Calculated properties

WC run on Al6PAs3Sb2 in Pm, neutral point defect Va_As (site 2 of 3), supercell of 24 atoms (remark: doubtful) finished: net spin moment of the cell = 0.296 μB, largest spin moment on one atom = 0.023 μB
DFT-r2SCAN run on AlCu3Ti2 in P63/mmc, point defect Ga_Al, sublattice concentration 1/6 finished: lattice constant a = 4.942 Å, lattice constant c = 7.878 Å, mean distance from the doped site to its 6 nearest neighbours = 2.462 Å, change in volume per atom = -0.149 %